| Crystal | Symmetry | Method | Result |
|---|---|---|---|
| ZnTi$_{2}$P$_{2}$Cl$_{2}$ | Cm | PET-OMat-S (machine-learned potential) | ΔE$_{f}$ -0.88 eV per atom |
| TiCo | P-6m2 | PBEsol | mean atomic volume 13.0 A^3/atom |